Calculated properties

NiSrSiGe2 in Fmm2, No. 42; TM (remark: doubtful: it includes the strain energy of another functional's geometry); excess enthalpy over a mechanical mixture of I4mm SrNiSi3 and I4mm SrNiGe3 13.87 meV/atom